Calculations on neutral V_Sr in SrSi2 (strontium disilicide) (space group R-3m, no. 166) (36-atom supercell) with DFT-PBE yield an electronic DOS in a window of about ±0.4 eV centered on the Fermi energy of 0.205 states/eV per atom.
Calculations on SbNbS4 (space group P-6m2, no. 187) with rev-vdW-DF2 yield an electronic DOS in a window of about ±0.4 eV centered on the Fermi energy of 0.549 states/eV per atom.
Calculations on Si3C (space group R-3m) with DFT (r2SCAN) yield an electronic DOS in a window of about ±0.4 eV centered on the Fermi energy of 0.135 states/eV per atom.
Calculations on RuWSi (space group P31m, no. 157) with SCAN (remark: doubtful: the average over energy may be far from the value at the Fermi level itself, and can even change the other way) yield an electronic DOS in a window of about ±0.4 eV centered on the Fermi energy of 0.791 states/eV per atom.
Calculations on neutral Co_Pt (next to 2 Co, 2 Pt and 6 Si) in NiPt2CoSi4 (space group Pm, no. 6) (32-atom supercell) with DFT-PBEsol yield an electronic DOS in a window of about ±0.4 eV centered on the Fermi energy of 0.277 states/eV per atom.
With DFT (r2SCAN), we obtain for Pd substituting for Ni (next to 4 Co, 4 Fe and 4 Ni) in Fe2Co3Ni3 (space group P-4m2) (16.7% Pd) an electronic DOS in a window of about ±0.4 eV centered on the Fermi energy of 0.631 states/eV per atom, a spin polarisation near the Fermi level of -60.25 %, a M_tot per cell of 25.44 μ_B and a highest spin moment of any atom of 3.044 μ_B.
Calculations on Hf3ZrN4 (space group Pm-3m) with DFT-PBEsol yield an electronic DOS in a window of about ±0.4 eV centered on the Fermi energy of 0.296 states/eV per atom.
Calculations on neutral H_i in fcc platinum (27-atom supercell) with revPBE yield an electronic DOS in a window of about ±0.4 eV centered on the Fermi energy of 1.388 states/eV per atom.
Calculations on neutral V_Te (site 1 of 5) in CuSb2AlTe5 (space group P3m1, no. 156) (36-atom supercell) with PBE+D3(BJ) (remark: doubtful: the average over energy may be far from the value at the Fermi level itself, and can even change the other way) yield an electronic DOS in a window of about ±0.4 eV centered on the Fermi energy of 0.301 states/eV per atom.
With DFT (LDA), we obtain for Au_Cu in Al6CuIrMo (space group Cm, no. 8) (1 out of 4) an electronic DOS in a window of about ±0.4 eV centered on the Fermi energy of 0.447 states/eV per atom.
With DFT-PBEsol, we obtain for Ti_Cr in FeCr2S4 (iron chromium sulfide) (space group I4_1/amd, no. 141) (1 out of 8) an electronic DOS in a window of about ±0.4 eV centered on the Fermi energy of 0.605 states/eV per atom, a spin polarisation near the Fermi level of 61.77 %, a M_tot per cell of 5.904 μ_B and a highest spin moment of any atom of 2.569 μ_B.
With DFT (r2SCAN), we obtain for Ta5HfN6 (space group C2/m, no. 12) an electronic DOS in a window of about ±0.4 eV centered on the Fermi energy of 0.315 states/eV per atom.
With DFT-PBEsol, we obtain for Hf_Ti in Ti2BaAs2O (space group P4/mmm, no. 123) (1 out of 8) an electronic DOS in a window of about ±0.4 eV centered on the Fermi energy of 0.585 states/eV per atom.
With DFT-PBE, we obtain for B substituting for C (site 1 of 2) in Nb3W2C2N3 (space group P3m1) (12.5% B) an electronic DOS in a window of about ±0.4 eV centered on the Fermi energy of 0.201 states/eV per atom.
Calculations on Mn_Co in WCoP (space group Pnma, no. 62) (1 out of 8) with DFT (r2SCAN) yield an electronic DOS in a window of about ±0.4 eV centered on the Fermi energy of 0.611 states/eV per atom.
Calculations on Al_Ge (site 2 of 3) in Ge3Si2C (space group P3m1, no. 156) (Al doping level: 16.7%) with DFT-PBE yield an electronic DOS in a window of about ±0.4 eV centered on the Fermi energy of 0.151 states/eV per atom.